r²SCAN gives the (001) surface of ZrCuSn2 (space group P4/nmm) (ending in 2 Sn over Zr and, on the other side, ending in Zr over Sn) an average surface formation energy of 1.17 J/m^2 and an average tensile surface stress (τ_11 + τ_22)/2 of 0.0 N/m.

r²SCAN gives double perovskite LiBa2OsO6(111) (terminated by BaO3 over Os and, on the other side, terminated by Li over BaO3) an average surface formation energy of 0.65 J/m^2 and an average tensile surface stress (τ_11 + τ_22)/2 of 0.4 N/m.

r²SCAN gives V3Mo3Sb2(11-20) (space group R32) (terminated by 2 V over VMo and, on the other side, terminated by 2 Sb over 2 Mo) an average surface formation energy of 2.18 J/m^2 and an average tensile surface stress (τ_11 + τ_22)/2 of 3.9 N/m.

r²SCAN+rVV10 predicts that Ba3InO(100) (space group Pm-3m) (terminated by BaIn over Ba2O and, on the other side, terminated by Ba2O over BaIn) has an average surface formation energy of 0.57 J/m^2 and an average tensile surface stress (τ_11 + τ_22)/2 of 0.7 N/m.

r²SCAN gives the (103) surface of LaNiPdSi2 (space group I-4m2) (ending in Ni over Si and, on the other side, ending in Pd over Si) an average surface formation energy of 1.19 J/m^2 and an average tensile surface stress (τ_11 + τ_22)/2 of 0.6 N/m.

r²SCAN predicts that YAuAl3(112) (space group I4mm) (terminated by Au over YAl2 and, on the other side, terminated by Al over YAl2) has an average surface formation energy of 1.22 J/m^2 and an average tensile surface stress (τ_11 + τ_22)/2 of 1.5 N/m.

r²SCAN gives BaMgInAl2(001) (space group Imm2) (terminated by In over MgAl and, on the other side, terminated by Ba over Al) an average surface formation energy of 0.94 J/m^2 and an average tensile surface stress (τ_11 + τ_22)/2 of 0.5 N/m.

r²SCAN predicts that YTiRuSi2(001) (space group I-4m2) (terminated by half a layer of Y over Si) has an average surface formation energy of 2.05 J/m^2 and an average tensile surface stress (τ_11 + τ_22)/2 of 1.7 N/m.

r²SCAN predicts that delta-FeAl3Si2(110) (space group Pbcn) (terminated by Al2Si2 over Al and, on the other side, terminated by Al over Si) has an average surface formation energy of 1.32 J/m^2 and an average tensile surface stress (τ_11 + τ_22)/2 of 3.2 N/m.

r²SCAN+rVV10 predicts that La2Sb(110) (space group I4/mmm) (terminated by LaSb over La and, on the other side, terminated by La over LaSb) has an average surface formation energy of 0.98 J/m^2 and an average tensile surface stress (τ_11 + τ_22)/2 of 0.7 N/m.

r²SCAN gives Mg8AgZn2(100) (space group C2/m) (terminated by Mg over Ag and, on the other side, terminated by Mg over Mg and MgZn) an average surface formation energy of 0.79 J/m^2 and an average tensile surface stress (τ_11 + τ_22)/2 of 1.0 N/m.

r²SCAN predicts that the (102) surface of YScPt2Ga4 (space group Amm2) (ending in half a plane of Sc over Y and, on the other side, ending in half a plane of Sc over Ga) has an average surface formation energy of 1.53 J/m^2 and an average tensile surface stress (τ_11 + τ_22)/2 of 1.0 N/m.

r²SCAN predicts that the (011) surface of Cu12Sb3AsS16 (space group Amm2) (ending in Cu6Sb2 over S and, on the other side, ending in 6 S over 2 S) has an average surface formation energy of 0.34 J/m^2 and an average tensile surface stress (τ_11 + τ_22)/2 of 0.5 N/m.

r²SCAN gives the (100) surface of MgSi23 (space group Pm-3n) (ending in 2 Si over 4 Si and, on the other side, ending in MgSi6 over 2 Si) an average surface formation energy of 1.16 J/m^2 and an average tensile surface stress (τ_11 + τ_22)/2 of -0.7 N/m.

r²SCAN predicts that Cu2InO4(211) (space group I41/a) (terminated by O over O and InO and, on the other side, terminated by Cu over O) has an average surface formation energy of 1.24 J/m^2 and an average tensile surface stress (τ_11 + τ_22)/2 of 3.3 N/m.

r²SCAN predicts that the (11-21) surface of Fe2Si (space group P-62m) (ending in 2 Si over 2 Fe and, on the other side, ending in FeSi over 3 Fe) has an average surface formation energy of 1.86 J/m^2 and an average tensile surface stress (τ_11 + τ_22)/2 of 1.6 N/m.